First-principles data

RbLaSiO4 in Pnma, (101) facet | r2SCAN | surface energy: 0.66 J/m²
Al2CS in Pna2_1, (210) facet | r2SCAN | surface energy: 1.49 J/m²
Hg10Zn6BeTcO18 in P1 | HSEsol (remark: the magnetic order is undecided) | largest atomic moment: 1.68 μB | magnetisation: 0.06 T | lead of parallel spins over the best other order: 0.0 meV per magnetic atom
La3Al in I4/mmm, (100) facet | PBEsol | work function: 3.02 eV
KZn4P3 in R-3m | r2SCAN | shear modulus: 36 GPa | Young's modulus: 89 GPa
BaAc4NiS4 in Pmmn, (001) facet, spin polarisation off | r2SCAN | surface energy: 0.35 J/m²
BiTi(PO4)3 in R-3 | r2SCAN+U+rVV10 | shear modulus: 37 GPa | Young's modulus: 93 GPa
Sc2Ta3Ge4 in Pnma, (011) facet | r2SCAN | surface energy: 1.92 J/m²
Cu3Mg2SbO6 in C2/m | HSE06 | calculated least direct gap: 2.51 eV | density: 5.30 g/cm³
W3Te3Se2S in Pnnm | r2SCAN+rVV10 | density: 9.08 g/cm³ | energy above competing phases: 31 meV/atom | cohesive energy: 4.96 eV/atom
Cu2Au2O3 in I4_1/amd, (112) facet | r2SCAN | surface energy: 0.97 J/m²
BiCu2SbS4 in Pmn2_1 | r2SCAN+D4 | calculated least direct gap: 1.07 eV